Simulation summary

With DFT (r2SCAN), we obtain for Sr8Ag2Au [C2/m] a calculated band gap E_g of 0.0 eV.
Calculations on CsTlPaCl6 [P-31c, No. 163] with hybrid DFT (HSE06) yield a calculated band gap E_g of 3.0 eV.
Calculations on Rb3TcH8 [I-42m, No. 121] with hybrid DFT (HSE06) yield a calculated band gap E_g of 3.5 eV.
Calculations on KUOS2 [P2_1/m, No. 11] with r²SCAN+rVV10 yield a calculated band gap E_g of 1.0 eV.
With hybrid DFT (HSE06), we obtain for RaMnO2Br [Cmcm] a calculated band gap E_g of 4.6 eV.
With hybrid DFT (HSE06), we obtain for BiMnIn2S6 [P-1] a calculated band gap E_g of 0.7 eV.
With hybrid DFT (HSE06), we obtain for MnIrBr6 [P-31m, No. 162] a calculated band gap E_g of 0.0 eV.
With DFT (r2SCAN), we obtain for Sc6P2Te3S [C2/m, No. 12] a calculated band gap E_g of 0.0 eV.